Computed values

## CdSb-type zinc monoarsenide, temperature: 900, bands: hse06, carriers: holes, doping: 19
strained cells' levels (r²SCAN, without spin-orbit coupling) results
hole deformation potential: 1.9 eV

## Zn3TeS2 (Cc)
strained cells' levels (r²SCAN, without spin-orbit coupling) results
hole deformation potential: 2.0 eV

## Bi2AsS2 (No. 12)
strained cells' levels (r²SCAN, without spin-orbit coupling) results
hole deformation potential: 1.3 eV

## delafossite CuRhO2, temperature: 600, bands: hse06, carriers: holes, doping: 21
strained cells' levels (r²SCAN, without spin-orbit coupling) results
hole deformation potential: 3.2 eV

## CuCdAlTe3 (No. 8)
strained cells' levels (r²SCAN, without spin-orbit coupling) results
hole deformation potential: 2.0 eV

## AuSbTe (No. 15), temperature: 300, bands: hse06, carriers: holes, doping: 19
strained cells' levels (r²SCAN, without spin-orbit coupling) results
hole deformation potential: 2.8 eV

## Mg2HgS3 (No. 43)
strained cells' levels (r²SCAN, without spin-orbit coupling) results
hole deformation potential: 1.3 eV

## Tl3GeTe3 (No. 148), temperature: 600, bands: hse06, carriers: holes, doping: 19
strained cells' levels (r²SCAN, without spin-orbit coupling) results
hole deformation potential: 1.6 eV

## MgSb2Te4 (R-3m), temperature: 600, bands: hse06, carriers: holes, doping: 19
strained cells' levels (r²SCAN, without spin-orbit coupling) results
hole deformation potential: 5.5 eV

## AuAlSnTe4 (No. 5)
strained cells' levels (r²SCAN, without spin-orbit coupling) results
hole deformation potential: 1.9 eV

## Ag2CdGeS4 (No. 111), temperature: 900, bands: hse06, carriers: holes, doping: 19
strained cells' levels (r²SCAN, without spin-orbit coupling) results
hole deformation potential: 2.4 eV

## MgNb4Se8 (No. 216), temperature: 600, bands: hse06, carriers: holes, doping: 19
strained cells' levels (r²SCAN, without spin-orbit coupling) results
hole deformation potential: 0.9 eV

## Ag2CdSiTe3S (No. 8)
strained cells' levels (r²SCAN, without spin-orbit coupling) results
hole deformation potential: 2.2 eV

## AgAuGaAlTe4 (No. 82), temperature: 600, bands: hse06, carriers: holes, doping: 19
strained cells' levels (r²SCAN, without spin-orbit coupling) results
hole deformation potential: 2.1 eV

## Y3AgCuAuTe6 (No. 156)
strained cells' levels (r²SCAN, without spin-orbit coupling) results
hole deformation potential: 1.8 eV

## RuInGa2 (No. 14), temperature: 300, bands: hse06, carriers: holes, doping: 19
strained cells' levels (r²SCAN, without spin-orbit coupling) results
hole deformation potential: 1.7 eV